Calculated properties

[r²SCAN-L] HfRuGe (Pnma): DOS near E_F (about ±0.4 eV) = 0.391 states/eV per atom
[vdW-DF3-opt1] monoclinic ordered Sc3P2Se0.5S0.5 (C2): DOS near E_F (about ±0.4 eV) = 0.318 states/eV per atom
[TASK] trigonal TaW3S7Te (P3m1): DOS near E_F (about ±0.4 eV) = 0.191 states/eV per atom
[PBEsol] orthorhombic Hf2TiVO8 (Pmm2), 4.5 GPa: DOS near E_F (about ±0.4 eV) = 0.237 states/eV per atom, spin polarization P close to the Fermi level = 78.03 %, largest local spin magnetic moment μ_spin = 0.840 μB
[r2SCAN] Cr2Pd3Pt3 (Fmmm) (remark: not the ground state): DOS near E_F (about ±0.4 eV) = 1.220 states/eV per atom, largest local spin magnetic moment μ_spin = 3.411 μB
[PBEsol] tetragonal Li3InSc8Ni4 (I4/mmm): DOS near E_F (about ±0.4 eV) = 0.835 states/eV per atom
[HSE06] cubic CmPd3 (Pm-3m), +3% axial strain in the [110] direction: DOS near E_F (about ±0.4 eV) = 0.232 states/eV per atom, largest local spin magnetic moment μ_spin = 6.800 μB
[PBEsol] NiHf (P31m): DOS near E_F (about ±0.4 eV) = 0.924 states/eV per atom
[PBEsol] trigonal Ti8Al4CN3 (P-3m1), -1% axial strain in the [1-100] direction: DOS near E_F (about ±0.4 eV) = 0.429 states/eV per atom, ΔE vs. the undeformed cell = 1.142 meV atom⁻¹, uniaxial stress (tension positive) = -2.908 GPa
[WC] tetragonal CrAu2 (I4/mmm): DOS near E_F (about ±0.4 eV) = 0.692 states/eV per atom, largest local spin magnetic moment μ_spin = 3.267 μB
[OFR2] cubic MnAl12 (Im-3), 10 GPa: DOS near E_F (about ±0.4 eV) = 0.254 states/eV per atom
[WC] rhombohedral MnPd7 (R-3m): DOS near E_F (about ±0.4 eV) = 1.258 states/eV per atom, largest local spin magnetic moment μ_spin = 3.989 μB